[r2SCAN ΔSCF on r2SCAN+rVV10 geometries] bare TiN(100), surface Ti atom (bonded to 5 N, and to Cl of the adsorbate; 0.1 Å below the adsorbate-free surface's top heavy atom; one of 3 alike) beside intact adsorbed SiHCl3, coverage 0.86 per nm² (remark: its lab check passed, but had no case like this; its calibration, in a metal, may not carry over; at best metastable, as a reacted form is lower): binding energy E_b of the titanium 2p3/2 level with respect to the Fermi energy after calibration to one experimental line = 454.73 eV
[r2SCAN ΔSCF on r2SCAN+rVV10 geometries] pristine (001) facet of C54-type TiSi₂, surface Ti atom (bonded to H and 8 Si, and to C of the adsorbate; level with the adsorbate-free surface's top heavy atom) beside intact adsorbed AlEt3, coverage 0.64 × 10¹⁴ cm⁻² (remark: its lab check passed, but had no case like this; the thin slab distorts; the surface is metastable, as it has a lower form; its calibration, in a metal, may not carry over): binding energy E_b of the titanium 2p3/2 level with respect to the Fermi energy after calibration to one experimental line = 453.90 eV